| Crystal | System | Method | Remark | Result |
|---|---|---|---|---|
| clean AlN(10-10) surface | Si atom (bonded to 3 H and N, and to N of the surface) of intact adsorbed SiH3(NMe2), adsorbate coverage of 1.08 per nm² | r²SCAN ΔSCF on r²SCAN+rVV10 geometries | not checked against measurements; at best metastable, as a reacted form is lower | core-level Si 2p3/2 binding-energy shift (relative to Si bonded to 3 H and N in gaseous SiH3(NMe2)) -0.57 eV; initial-state part of the Si 2p3/2 shift (relative to Si bonded to 3 H and N in gaseous SiH3(NMe2)) 1.23 eV; final-state (screening) part of the Si 2p3/2 shift (relative to Si bonded to 3 H and N in gaseous SiH3(NMe2)) -1.80 eV |
| OH-terminated α-Al2O3(0001) with terminal and bridging OH densities of 5.1 and 5.1 nm⁻², respectively | Si atom (in ClH2Si; bonded to 2 H and Cl, and to O of the surface) of reacted SiH2Cl2 (split into ClH3OSi (with OH from the slab, with no bond to the surface) and Cl (on Al)), adsorbate coverage of 0.73 per nm² | PBEsol ΔSCF on r²SCAN+rVV10 geometries | not checked against measurements; other products may be lower | Si 2p3/2 core-level shift relative to Si bonded to 2 H and 2 Cl in gas-phase SiH2Cl2 -1.47 eV |